Within HSEsol, the (100) ordered Mg₀.₂Zn₀.₈Se surface in I-4 (18.0 Å thin film) is found to have an E_vac − E_VBM of 6.4 eV.
Within N12, the (010) Tl₂Cu₂HfS₄ surface in C2/m (7.4 Å thin film) is found to have an E_vac − E_VBM of 4.8 eV.
The (100) surface of theta-Al2O3 in C2/m (22.9 Å film) was studied in HSE06@PBE, where its E_vac − E_VBM equals 8.1 eV.
the (010) K₂HgCl₄ surface in C2/m (8.3 Å thin film) was studied in DFT-HSE06, where its E_vac − E_VBM equals 7.2 eV.
the (010) ordered Ga₂Se₁.₅Te₁.₅ surface in Cm (4.0 Å thin film) was studied in DFT-HSE06, where its E_vac − E_VBM equals 6.0 eV.
Within DFT-PBEsol, the (100) Sr₂SbBr surface in I4₁/amd (9.7 Å thin film) is found to have an E_vac − E_VBM of 3.5 eV.
Within DFT-PBEsol, the (100) Tl₂HgSnTe₄ surface in I-42m (12.6 Å thin film) is found to have an E_vac − E_VBM of 5.0 eV.
Within DFT (LDA), the (11-20) Ca₄N₂ClI surface in R-3m (9.2 Å thin film) is found to have an E_vac − E_VBM of 3.2 eV.
Within vdW-DF3-opt1, a free-standing 2D crystal of Al₂Te₅ in C2/m (3-layer) is found to have an E_vac − E_VBM of 4.9 eV.
the (010) Pb₂HgS₃ surface in C2/m (14.8 Å thin film) was studied in DFT (LDA), where its E_vac − E_VBM equals 5.3 eV.
Within rVV10, a free-standing 2D crystal of tungsten ditelluride in P-6m2 (layer number N = 1) is found to have an E_vac − E_VBM of 4.8 eV.
The (010) surface of Cd3HgS3Se in Cm (8.4 Å film) was studied in vdW-DF2, where its E_vac − E_VBM equals 6.2 eV.
the (100) Cd₂Zn₃SSe₄ surface in C2 (18.2 Å thin film) was studied in r²SCAN+D4, where its E_vac − E_VBM equals 5.7 eV.
The (110) surface of MgHgTe2 in I-42d (6.8 Å film) was studied in N12, where its E_vac − E_VBM equals 5.0 eV.
Within DFT-HSE06, a free-standing 2D crystal of GaBNP is found to have an E_vac − E_VBM of 5.9 eV.
the (101) NaAlPo₂ surface in I4/mcm (5.3 Å thin film) was studied in DFT-PBEsol, where its E_vac − E_VBM equals 4.7 eV.
A sheet of AlSCl was studied in mBEEF (remark: doubtful), where its E_vac − E_VBM equals 8.5 eV.
The (10-10) surface of BaTlSb in P63mc (12.6 Å film) was studied in vdW-DF3-opt2, where its E_vac − E_VBM equals 3.5 eV.
the (101) BaAl₂Si₂ surface in I4/mmm (4.0 Å thin film) was studied in DFT-HSE06, where its E_vac − E_VBM equals 4.8 eV.
Within DFT-r2SCAN, the (110) SrSbS₂I surface in P2₁/m (4.2 Å thin film) is found to have an E_vac − E_VBM of 6.1 eV.
Within DFT (LDA), the (11-20) ordered Rb₀.₅K₂.₅As surface in P3m1 (5.8 Å thin film) is found to have an E_vac − E_VBM of 2.2 eV.
Within DFT-PBEsol, the (11-20) ordered Ba₀.₅Sr₀.₅O surface in P-6m2 (3.6 Å thin film) is found to have an E_vac − E_VBM of 2.0 eV.
Within DFT-HSE06, the (010) surface of HgGeSe in P21/m (5.9 Å film) is found to have an E_vac − E_VBM of 4.9 eV.
A (110) film of BAs (about 12 Å thick) was studied in WC, where its E_vac − E_VBM equals 5.1 eV.
the (010) TiVO₄ surface in P2₁/m (5.5 Å thin film) was studied in DFT-r2SCAN, where its E_vac − E_VBM equals 5.3 eV.
the (11-20) In₂GaNSb₂ surface in P3m1 (10.3 Å thin film) was studied in DFT-HSE06 (remark: doubtful: this k-mesh is coarse for a metal), where its E_vac − E_VBM equals 4.6 eV.
Te substituting for S (Te_S) (site 1 of 3) in a sheet of Hf₂Pt₂S₃Se₅ (1/9 substitution) was studied in HSEsol, where its E_vac − E_VBM equals 6.1 eV.
Within WC, the (11-20) SnGeSeTe surface in R3m (6.3 Å thin film) is found to have an E_vac − E_VBM of 4.9 eV.
the (100) Mg₃SSe₂ surface in Immm (9.5 Å thin film) was studied in DFT (LDA), where its E_vac − E_VBM equals 5.1 eV.
Within DFT-PBEsol, the (001) BiInS₃ surface in Pnma (19.5 Å thin film) is found to have an E_vac − E_VBM of 5.9 eV.
the (010) InGa₃AlSb₅ surface in Cm (8.8 Å thin film) was studied in DFT-r2SCAN, where its E_vac − E_VBM equals 4.8 eV.
The (110) surface of Ca2Ni3O8 in C2/m (10.0 Å film) was studied in DFT (LDA), where its E_vac − E_VBM equals 5.4 eV.